DFT results

Q: What does r2SCAN give for tetragonal Na-Pd compound Na₂Pd (#140)?
A: The V/N is 23.3 Å³ per atom.